DFT results

amorphous InGaZnO4, O atom (bonded to 2 Ga and 1 Zn; 3.63 Å from the defect) at interstitial H (charge -1; as a hydroxyl; nearest metals Ga at 2.5 Å, Ga at 2.7 Å, In at 2.8 Å, Ga at 3.2 Å and Zn at 3.2 Å); r²SCAN (remark: such values missed their lab check; a learned potential made the glass; it may ionize in a larger cell; metals trap two of the electrons, and in HSE06 such forms are almost never as stable as charge +1; includes a lasting rearrangement of the glass); quadrupole coupling C_Q of ¹⁷O: 3.76 MHz; field-gradient asymmetry η: 0.86